DFT results

optB88-vdW run on SrRu2IrGa4 (R-3m), Ru_Sr×, 32 atoms per supercell, pure elements as reference (remark: doubtful: it includes the strain energy of another functional's geometry) finished: defect formation energy = 3.9 eV